First-principles data

formula, space group, system, method, remark, result
sapphire (alumina), -, "Cu(i)–C(O) complex, charge 0, spin 1/2, about C1 symmetry, nucleus: O with 4 Al at 1.92 to 2.07 Å and 1 Cu at 2.05 Å, 2.05 Å from the atom with the most spin", PBEsol on HSE06 geometries, -, a_iso(¹⁷O) -36.9 MHz; anisotropic ¹⁷O hyperfine coupling constant b (A∥ = a + 2b) -7.98 MHz; eQV_zz/h at the ¹⁷O nucleus 1.72 MHz; net unpaired spin inside the atomic Voronoi polyhedron 0.047 electrons
monoclinic HfO2, P21/c, "Hg on Hf's site, charge -3, spin 1/2, about C1 symmetry, nucleus: O with 2 Hf at 1.93 to 2.02 Å and 1 Hg at 2.31 Å, 2.31 Å from the atom with the most spin", r2SCAN on HSE06 geometries, this charge is never the stable one; in a test radical the isotropic part was over 25% off the all-electron value, a_iso(¹⁷O) -75.3 MHz; anisotropic ¹⁷O hyperfine coupling constant b (A∥ = a + 2b) -6.40 MHz
monoclinic zirconia, P21/c, "point defect Mo(Zr), charge -1, spin 3/2, about C1 symmetry, nucleus: O with 2 Zr at 2.04 to 2.12 Å and 1 Mo at 2.12 Å, 2.12 Å from the atom with the most spin", r2SCAN on HSE06 geometries, in a test radical the isotropic part was over 25% off the all-electron value, a_iso(¹⁷O) -0.51 MHz; anisotropic ¹⁷O hyperfine coupling constant b (A∥ = a + 2b) 1.07 MHz